DFT results

tetragonal Y$_2$NiMg in P4/mmm, No. 123 by r2SCAN meta-GGA (remark: doubtful) => phonon-limited resistivity at 300 K 24.1 μΩ cm
hexagonal Zr$_6$Ge$_2$Al in P$\bar{6}$2m, No. 189 by DFT (PBEsol) => phonon-limited resistivity at 300 K 97.7 μΩ cm